DFT results

According to r2SCAN, the thallium copper sulfide TlCu3S2 (No. 12) has a ρ_calc of 7.07 g/cm^3, an E_compound − E_competing phases of 9 meV atom⁻¹ and an E_coh per atom of 3.57 eV atom⁻¹. According to r2SCAN, the rubidium mercury fluoride Rb2HgF4 (No. 139) has a total magnetic moment per atom of 0.00 μ_B/atom. According to HSE06, the thallium cadmium zirconium sulfide Tl2CdZrS4 (No. 15) has a computed bandgap energy of 1.37 eV. According to r2SCAN+rVV10, the magnesium nickel nitride MgNiN (No. 187) has a ρ_calc of 3.98 g/cm^3, an E_compound − E_competing phases of 139 meV atom⁻¹, an E_coh per atom of 4.24 eV atom⁻¹ and a density of states at the Fermi energy of 0.27 per eV per atom.